Simulation summary

hexagonal Ga2PtAgTi2 (space group P-6m2) was studied in PBEsol, where its lowest zone-center optical phonon frequency (negative if imaginary) equals 83.11 1/cm.